Task: estimate the DFT (r2SCAN) result for the Sb(S) defect in monoclinic Na2Al2SSe3 (space group C2, No. 5) (site fraction 1/6).
Answer: substitution energy 3.37 eV

Task: estimate the DFT (LDA) result for the Pb(Hf) defect in cotunnite hafnia (space group Pnma, No. 62) (site fraction 1/8) (remark: doubtful: it includes the strain energy of another functional's geometry).
Answer: substitution energy 8.88 eV

Q: What does DFT (PBEsol) give for Zn substituting for Ga in Ag2GaBO4 (space group I-4) (1 in 5)?
A: The substitution energy is 1.99 eV.

Q: What does GAM give for Ga substituting for Co in hexagonal MnCoGe (space group P63/mmc) (1 in 12) (remark: doubtful: it includes the strain energy of another functional's geometry)?
A: The substitution energy is 0.99 eV.

Q: What does hybrid DFT (HSE06) give for P substituting for S (next to 5 Pb and 1 Sr) in SrPb3S4 (space group Cmmm) (1 in 16) (remark: doubtful: it includes the strain energy of another functional's geometry)?
A: The substitution energy is 2.39 eV.

Task: estimate the DFT (r2SCAN) result for the S(F) defect (next to 1 Al) in Na2MgAlF7 weberite (site fraction 1/28).
Answer: substitution energy 6.01 eV

Q: What does PET-OMAD-S (machine-learned potential) give for the Hf(Cd) defect in tetragonal CdIn2O4 (cadmium indate) (space group I41/amd, No. 141) (site fraction 1/4)?
A: The substitution energy is -3.44 eV.

Q: What does DFT (PBEsol) give for the Ge(Sb) defect in orthorhombic BaInSb (space group Pnma, No. 62) (site fraction 1/8)?
A: The substitution energy is 0.79 eV.

Q: What does MACE-MPA-0 (machine-learned potential) give for the Mn(Co) defect in tetragonal RhCo8S8 (space group I4/mmm, No. 139) (site fraction 1/16)?
A: The substitution energy is 0.02 eV.

Task: estimate the SG4 result for Ag substituting for Rh (next to 10 Ir and 2 Rh) in Ir5Rh3 (space group Cmmm) (1 in 12) (remark: doubtful: it includes the strain energy of another functional's geometry).
Answer: substitution energy 1.64 eV

Q: What does DFT (r2SCAN) give for Si substituting for As (site 3 of 4) in In3Ga3P2As4 (space group P1) (1 in 8)?
A: The substitution energy is 1.62 eV.

Q: What does DFT (r2SCAN) give for the Ti(W) defect in orthorhombic Bi2WO6 (BWO) (space group Aea2, No. 41) (site fraction 1/4) (remark: doubtful: the cell isn't fully relaxed)?
A: The substitution energy is 1.27 eV.

Task: estimate the r²SCAN+D3(BJ) result for In substituting for Sn (next to 6 Se) in Sn2Ge2S3Se5 (space group P3m1) (1 in 6).
Answer: substitution energy 0.27 eV

Task: estimate the OFR2 result for the Sb(Si) defect (site 2 of 4) in monoclinic TiNi3Si8 (space group C2/m, No. 12) (site fraction 1/24) (remark: doubtful: it includes the strain energy of another functional's geometry).
Answer: substitution energy 1.82 eV

Q: What does r²SCAN+SOC give for Ge substituting for Ti in TiSi2 (space group P3212) (1 in 9) (remark: doubtful: it includes the strain energy of another functional's geometry)?
A: The substitution energy is 4.38 eV.

Q: What does r²SCAN+rVV10 give for the O(S) defect in 1T-niobium disulphide (site fraction 1/18) (remark: doubtful: it includes the strain energy of another functional's geometry)?
A: The substitution energy is -1.93 eV.

Task: estimate the WC result for the Au(Pd) defect (next to 6 Ag, 2 In and 3 Ni) in trigonal PdNiAgIn2 (space group P3m1, No. 156) (site fraction 1/6) (remark: doubtful: it includes the strain energy of another functional's geometry).
Answer: substitution energy 0.35 eV

Task: estimate the DFT (LDA) result for the Li(Zn) defect (next to 2 Au, 6 Mg and 2 Zn) in monoclinic Mg3Au2Zn4 (space group C2/m, No. 12) (site fraction 1/16) (remark: doubtful: it includes the strain energy of another functional's geometry).
Answer: substitution energy -0.38 eV

Task: estimate the hybrid DFT (HSE06) result for the Si(P) defect in tetragonal Ag5PO4Se (space group P4/nmm, No. 129) (site fraction 1/4) (remark: doubtful: it includes the strain energy of another functional's geometry).
Answer: substitution energy 1.33 eV

Task: estimate the DFT (PBEsol) result for the Zr(Ti) defect in tetragonal Ti2TaSn (space group P42/mmc, No. 131) (site fraction 1/16).
Answer: substitution energy 0.04 eV

Q: What does DFT (PBEsol) give for the Pb(Zn) defect in kesterite CZGS (site fraction 1/5)?
A: The substitution energy is 1.84 eV.

Task: estimate the SCAN result for the Zr(Ta) defect (site 1 of 2) in triclinic Bi4Ta2O11 (space group P-1, No. 2) (site fraction 1/4) (remark: doubtful: it includes the strain energy of another functional's geometry).
Answer: substitution energy 0.32 eV

Task: estimate the r²SCAN+D3(BJ) result for Cd substituting for B in NaBTiO4 (space group I-4) (1 in 5) (remark: doubtful: it includes the strain energy of another functional's geometry).
Answer: substitution energy 6.53 eV

Q: What does DFT (LDA) give for the S(Ge) defect (site 1 of 3) in trigonal SiGe (space group P3m1, No. 156) (site fraction 1/12)?
A: The substitution energy is 0.65 eV.